MnFePtNi [Pmmm], +0.8% biaxial strain in the (010) plane by WC → DOS within ~0.2 eV of EF 1.114 states/eV per atom, ⟨vF⟩ 2.870 10⁵ m/s, electron spin polarization in an energy window around EF -37.06 %, maximum site-projected spin moment 3.260 μ_B
IrAg3N [#221] by DFT-PBE (remark: doubtful) → net magnetic moment μ 0.15 μB/atom
PbAs2S2Te2 [#166] by DFT (LDA) → elastic tensor component C33 60.14 GPa, elastic tensor component C44 34.54 GPa, Poisson's ratio (Voigt–Reuss–Hill average) 0.250, aggregate compressional wave velocity VP 3.771 km/s, transverse acoustic velocity vT in polycrystalline form 2.176 km/s, Debye temperature ΘD from the average sound velocity 246.5 K
GaAlN2 [#166] by GW (G0W0 from PBEsol) → calculated VBM–CBM gap 3.72 eV
CdHgS2 [P-4m2] by DFT-PBEsol (remark: doubtful: the gap is so narrow that the bands may be inverted) → harmonic mean of the directional hole effective masses 0.089 m0
NaNiF3 [Cmcm] by WC → net magnetic moment μ 0.40 μB/atom; vs lab value: NaNiF3 (phase not stated): saturation moment per atom 0.0118 μB (in a saturating field, 77 K, weak ferromagnetic moment of canted antiferromagnet)
Sn3Si [#115] by DFT-r2SCAN → a-axis lattice constant 4.438 angstrom, c 6.314 angstrom, density ρ 5.130 g/cm3, average nearest-neighbor distance 2.687 angstrom, minimum first-shell distance around Si 2.649 angstrom, first-shell Si bond distance (max.) 2.649 angstrom
CuPt-ordered Ga2PAs, -1.5% biaxial strain parallel to (11-20) by DFT-PBEsol → strain perpendicular to the (11-20) plane 0.884 %
Al2Cu [P-3m1], +1.2% biaxial strain in the (0001) plane by DFT-PBE (remark: doubtful) → E_strain 2.279 meV per atom
TaAl [#123] by DFT-PBE → DOS within ~0.2 eV of EF 0.365 states/eV per atom
AlBN2 [#51], under 3 GPa by rev-vdW-DF2 → average volume per atom 10.7 Å3/atom
Zn2SnSiO6 [#146] by r2SCAN+D3(BJ) (remark: doubtful) → harmonic mean of the directional hole effective masses 2.141 m0